Simulation summary

Calculations on a free-standing (001) film of 6 cation layers cut from monoclinic (P21/c) ZrO2 (2×1 cell, bare, doped with 1 Si for Zr per 54 Å² cell, dopants in the outermost cation layer) with r2SCAN+rVV10 (remark: not checked against measurements) yield an average effective coordination number of Si of 3.9, an average Si bond length of 1.632 Å, an average q_Bader(Si) of 3.21 e and a mean change in the vectors of bonds distant from the dopant sites of 0.02 Å.